Crystal  Space group  Case  Theory  Electron work function [eV]
Ru2W  #141  (114)-oriented surface  r2SCAN meta-GGA  4.8